monoclinic O₄S₃SeTe₄ in Cm; r2SCAN+D3(BJ); heat of formation: -0.5 eV atom⁻¹
cubic Ca₄FH₇ in P-43m; TM; heat of formation: -1.0 eV atom⁻¹
tetragonal AlNbNiRu in I-4m2; SCAN+rVV10 (remark: doubtful: it includes the strain energy of another functional's geometry); heat of formation: -0.6 eV atom⁻¹
orthorhombic Ag₃BaGa₄PdSr in I2₁2₁2₁; hybrid DFT (HSE06); heat of formation: -0.4 eV atom⁻¹